{"formula": "CoPSe", "sg": "Pbca", "case": "electrons", "xc": "r2SCAN + SOC", "remark": "The undoped crystal's own electrons and holes change the coefficient by 10 μV/K or more up to 10¹⁹ per cm³ at 900 K, and the second set's often at heavier doping and lower temperature too. Those values hang on the gap, and on giving electrons and holes the same relaxation time. r2SCAN usually makes a gap too narrow. HSE06 gives these bands a gap of 1.45 eV", "Seebeck coefficient S at T = 300 K and doping concentration 1e+18 cm⁻³ [μV K⁻¹]": -559, "Seebeck coefficient S at T = 300 K and doping concentration 1e+19 cm⁻³ [μV K⁻¹]": -362, "Seebeck coefficient S at T = 300 K and doping concentration 1e+20 cm⁻³ [μV K⁻¹]": -179, "Seebeck coefficient S at T = 300 K and doping concentration 1e+21 cm⁻³ [μV K⁻¹]": -82}
{"formula": "FeAl2", "sg": "Fddd", "xc": "r2SCAN", "remark": "without LO-TO splitting", "highest Γ-point phonon frequency [cm-1]": 494}